DFT results

Crystal; Symmetry; System; Theory; Remark; Result
HfNbS₃Te; P3m1, No. 156; +1.5% uniaxial deformation along [11̄00], cell otherwise fixed; vdW-DF-cx; -; density of electronic states g(E) within roughly 0.2 eV on either side of the Fermi level 0.551 states/eV per atom
C₆N₆O₃; P2₁, No. 4; +2.25% (001) biaxial strain, out-of-plane dimension fixed; HSE06+D3(BJ); doubtful; harmonic mean of the directional hole effective masses 6.291 m0
LuOPV; Pmma, No. 51; -; HSE06; -; formation energy -2.05 eV per atom
Ag₂AlCl₆FeI₂; P1, No. 1; treated as non-magnetic; r2SCAN; -; volume 30.4 Å3/atom